DFT results

r2SCAN+U run on BaInCr2O8 [P-3] finished: field gradient Vzz (Ba) = -8.27 ×10²¹ V/m², field gradient's asymmetry (Ba) = 0.30, quadrupole coupling size (Ba) = 47.2 MHz, highest NQR line (Ba) = 24.0 MHz, field gradient Vzz (In) = -5.51 ×10²¹ V/m², field gradient's asymmetry (In) = 0.27
r2SCAN+rVV10 run on C7H6Cl2N2S [P-1] finished: electron mass (at 21° from a) = 2.3 m_e, electron mass (at 16° from [110]) = 5.0 m_e, electron mass (at 11° from the normal to the ab plane) = 19 m_e
r2SCAN run on Eu2TeF2 [I4/mmm] finished: field gradient Vzz (F) = 0.51 ×10²¹ V/m², field gradient's asymmetry (F) = 0.00
r2SCAN run on TiNb2Mo [P4/mmm] finished: mean Bader charge (Ti) = 0.80 e, mean Bader charge (Nb) = -0.06 e, mean Bader charge (Mo) = -0.69 e
r2SCAN run on Zr3NiIr2Zn2Ga [Amm2] finished: mean Bader charge (Zr) = 1.67 e, mean Bader charge (Ni) = -0.86 e, mean Bader charge (Ir) = -1.92 e, mean Bader charge (Zn) = -0.12 e, mean Bader charge (Ga) = -0.07 e
HSE06 run on RbTlFe2Cl8 [C2/m] finished: calculated band gap = 3.33 eV
r2SCAN run on K2Ni3Se4 [Fddd] finished: mean Bader basin volume (K) = 22.0 Å³, mean Bader basin volume (Ni) = 15.0 Å³, mean Bader basin volume (Se) = 30.3 Å³
r2SCAN run on AgZnSn [I4/mmm], 119Sn Mössbauer spectrum finished: isomer shift against CaSnO3 or SnO2 (Sn) = 2.64 mm/s, quadrupole splitting (Sn) = -0.36 mm/s, field gradient Vzz (Sn) = 4.37 ×10²¹ V/m², field gradient's asymmetry (Sn) = 0.00